Calculated properties

According to DFT (PBE), CaMn3Al9 in C2/m has a net spin moment of 0.00 μB/atom. At the WC level, Ag3In in P-3m1 (-1.2% biaxial strain in the (0001) plane) shows a mean density of states in a window of roughly ±0.2 eV centred on EF of 0.263 states/eV per atom. At the DFT (PBE) level, ordered Ga1.5Al0.5O3 in R32, no. 155 (R32 order with 38% unlike pairs) shows a density of 5.651 g/cc, a mean nearest-neighbour distance of 1.924 Å, a unit cell dimension a of 5.002 Å and a lattice parameter c of 27.03 Å. At the DFT (PBEsol) level, CeO2 in I41/amd shows a static dielectric constant κ of 21.1. Measurements on CeO2 (Fm-3m) find a static permittivity of 21.2 (293 K, at 0.5 to 1.5 MHz).